* Fm-3m MgO(100) on P63mc InN(11-20): r2SCAN+rVV10 (remark: this method missed its lab check) conduction band discontinuity ΔE_c (positive if higher in MgO) 5.20 eV [measured: the interface of MgO with InN: conduction band offset 5.54 eV (in size, MgO(111) on InN, photoemission)]
* F-43m InSb(100) on F-43m CdTe(100), fit 2: r2SCAN+rVV10 with dielectric-dependent hybrid r2SCAN band edges (remark: this method missed its lab check) conduction band discontinuity ΔE_c (positive if higher in InSb) -0.92 eV
* CuInS2 (110)/AlAs (110): r2SCAN+rVV10 (remark: this method missed its lab check) conduction band discontinuity ΔE_c (positive if higher in CuInS2) -1.03 eV
* GaP (110)/cubic ZnS (110): hybrid DFT (HSE06) (remark: this method missed its lab check) conduction band discontinuity ΔE_c (positive if higher in GaP) -0.06 eV
* BP (110)/SiC (110) [F-43m]: hybrid DFT (HSE06) (remark: this method missed its lab check) conduction band discontinuity ΔE_c (positive if higher in BP) 1.29 eV
* CuAlTe2 (110)/InP (110): r2SCAN+rVV10 with HSE06 band edges (remark: this method missed its lab check) conduction band discontinuity ΔE_c (positive if higher in CuAlTe2) 1.14 eV
* P63mc GaN(11-20) on Fd-3m C(100): r2SCAN+rVV10 with HSE06 band edges (remark: this method missed its lab check) conduction band discontinuity ΔE_c (positive if higher in GaN) -3.53 eV [measured: C on GaN: Schottky barrier for electrons 1.24 eV (graphene contact)]
* F-43m AlP(110) on F-43m GaAs(110): r2SCAN+rVV10 with dielectric-dependent hybrid r2SCAN band edges (remark: this method missed its lab check) conduction band discontinuity ΔE_c (positive if higher in AlP) -0.11 eV
* InAs (100)/ZnTe (100), lattice match 2: r2SCAN+rVV10 with dielectric-dependent hybrid r2SCAN band edges (remark: this method missed its lab check) conduction band discontinuity ΔE_c (positive if higher in InAs) -2.04 eV
* AlP (100)/GaP (100), lattice match 2: r2SCAN+rVV10 (remark: this method missed its lab check) conduction band discontinuity ΔE_c (positive if higher in AlP) -0.51 eV
* cubic CdS (100)/InAs (100), lattice match 4: r2SCAN+rVV10 with HSE06 band edges (remark: this method missed its lab check) conduction band discontinuity ΔE_c (positive if higher in CdS) 0.82 eV
* AlAs (110)/cubic CdS (110): r2SCAN+rVV10 (remark: this method missed its lab check) conduction band discontinuity ΔE_c (positive if higher in AlAs) 0.95 eV
* Si (110)/GaP (110): r2SCAN+rVV10 with dielectric-dependent hybrid r2SCAN band edges (remark: this method missed its lab check) conduction band discontinuity ΔE_c (positive if higher in Si) -0.74 eV [measured: the interface of GaP with Si: conduction band offset 0.1 eV (in size, film, (111) face, MBE-grown Si/GaP(111) heterojunction, C-V profiling)]
* CuAlSe2 (110)/AlP (110): r2SCAN+rVV10 (remark: this method missed its lab check) conduction band discontinuity ΔE_c (positive if higher in CuAlSe2) 0.33 eV
* Fd-3m Ge(110) on F-43m GaAs(110): hybrid DFT (HSE06) (remark: this method missed its lab check) conduction band discontinuity ΔE_c (positive if higher in Ge) -0.03 eV [measured: the interface of Ge with GaAs: conduction band offset 0.27 eV (in size)]